According to r2SCAN, an O atom (bonded to 1 Ga and 2 Zn; 2.96 Å from the defect) at interstitial H (charge -1; as a hydroxyl; nearest metals Ga at 2.5 Å, Ga at 2.6 Å, Ga at 2.6 Å, In at 2.7 Å and Ga at 3.4 Å) in amorphous In-Ga-Zn-O (In:Ga:Zn = 1:2:1) (remark: not checked against measurements; a learned potential made the glass; metals trap two of the electrons, and in HSE06 such forms are almost never as stable as charge +1; includes a lasting rearrangement of the glass; without the cell's charged background, about 0.2 eV higher per unit of positive charge; with the core hole its sign may differ) has an initial-state chemical shift of the O 1s binding energy from its mean in the defect-free film of 0.08 eV and a change in the atom's initial-state O 1s binding energy on introducing the defect of 0.31 eV.

According to r2SCAN, an O atom (bonded to 1 In and 2 Ga; 3.68 Å from the defect) at an O vacancy holding one H (charge -1; as H on metal; the missing O was bonded to 3 In; nearest metals In at 1.6 Å, In at 1.9 Å, In at 2.1 Å, Zn at 3.0 Å and Zn at 3.3 Å) in amorphous InGaZnO4 with a low mass density of 4.75 g cm⁻³ (remark: not checked against measurements; a learned potential made the glass; it may ionize in a larger cell; metals trap two of the electrons, and in HSE06 such forms are almost never as stable as charge +1; without the cell's charged background, about 0.2 eV higher per unit of positive charge; with the core hole its sign may differ) has an initial-state chemical shift of the O 1s binding energy from its mean in the defect-free film of -0.50 eV and a change in the atom's initial-state O 1s binding energy on introducing the defect of -0.45 eV.

According to r2SCAN, an O atom (bonded to 3 In and 1 Zn; 3.56 Å from the defect) at interstitial H (charge +1; as a hydroxyl; nearest metals In at 2.5 Å, In at 2.5 Å, In at 3.0 Å, In at 3.0 Å and In at 3.0 Å) in amorphous In-Ga-Zn-O (In:Ga:Zn = 5:1:3) (remark: not checked against measurements; a learned potential made the glass; without the cell's charged background, about 0.2 eV higher per unit of positive charge; with the core hole its sign may differ) has an initial-state chemical shift of the O 1s binding energy from its mean in the defect-free film of 0.14 eV and a change in the atom's initial-state O 1s binding energy on introducing the defect of 0.25 eV.

According to r2SCAN, an O atom (bonded to 3 In and 1 Zn; 3.26 Å from the defect) at interstitial H (charge -1; as a hydroxyl; nearest metals In at 2.4 Å, In at 2.5 Å, Ga at 2.6 Å, Zn at 2.7 Å and Zn at 2.8 Å) in amorphous In-Ga-Zn oxide (In:Ga:Zn = 3:1:2) (remark: not checked against measurements; a learned potential made the glass; metals trap two of the electrons, and in HSE06 such forms are almost never as stable as charge +1; without the cell's charged background, about 0.2 eV higher per unit of positive charge; with the core hole its sign may differ) has an initial-state chemical shift of the O 1s binding energy from its mean in the defect-free film of -0.24 eV and a change in the atom's initial-state O 1s binding energy on introducing the defect of -0.15 eV.

According to r2SCAN, an O atom (bonded to 3 Ga; 3.94 Å from the defect) at an O vacancy holding two H (charge +2; as one H on metal and a hydroxyl; the missing O was bonded to 1 Ga and 3 Zn; nearest metals Ga at 1.7 Å, Zn at 2.1 Å, Zn at 2.2 Å, Zn at 2.7 Å and Ga at 3.0 Å) in amorphous In-Ga-Zn-O (In:Ga:Zn = 1:3:2) (remark: not checked against measurements; a learned potential made the glass; includes a lasting rearrangement of the glass; without the cell's charged background, about 0.2 eV higher per unit of positive charge; with the core hole its sign may differ) has an initial-state chemical shift of the O 1s binding energy from its mean in the defect-free film of 0.56 eV and a change in the atom's initial-state O 1s binding energy on introducing the defect of 0.13 eV.

According to r2SCAN, an O atom (bonded to 2 In, 1 Ga and 1 Zn; 3.48 Å from the defect) at an O vacancy (charge 0; the missing O was bonded to 2 In, 1 Ga and 1 Zn; nearest metals Ga at 1.6 Å, In at 1.8 Å, Zn at 2.3 Å, In at 2.7 Å and In at 3.5 Å) in amorphous In-Ga-Zn-O (In:Ga:Zn = 5:1:6) (remark: not checked against measurements; a learned potential made the glass; with the core hole its sign may differ) has an initial-state chemical shift of the O 1s binding energy from its mean in the defect-free film of 0.24 eV and a change in the atom's initial-state O 1s binding energy on introducing the defect of -0.31 eV.

According to r2SCAN, an O atom (bonded to 2 In and 2 Ga; 3.36 Å from the defect) at interstitial H (charge +1; as a hydroxyl; nearest metals Zn at 2.3 Å, Zn at 2.4 Å, In at 2.7 Å, In at 2.8 Å and Ga at 2.9 Å) in amorphous In-Ga-Zn oxide (In:Ga:Zn = 4:2:3) (remark: not checked against measurements; a learned potential made the glass; the structure isn't a minimum in HSE06; includes a lasting rearrangement of the glass; without the cell's charged background, about 0.2 eV higher per unit of positive charge; with the core hole its sign may differ) has an initial-state chemical shift of the O 1s binding energy from its mean in the defect-free film of 0.41 eV and a change in the atom's initial-state O 1s binding energy on introducing the defect of 0.04 eV.

At the r2SCAN level, an O atom (bonded to 4 In; 2.71 Å from the defect) at an O vacancy holding one H (charge +1; as H on metal; the missing O was bonded to 4 In; nearest metals In at 2.0 Å, In at 2.1 Å, In at 2.4 Å, In at 2.4 Å and In at 3.7 Å) in In2O3 (amorphous) (remark: not checked against measurements; a learned potential made the glass; without the cell's charged background, about 0.2 eV higher per unit of positive charge; with the core hole its sign may differ) shows an initial-state chemical shift of the O 1s binding energy from its mean in the defect-free film of 0.06 eV and a change in the atom's initial-state O 1s binding energy on introducing the defect of 0.16 eV.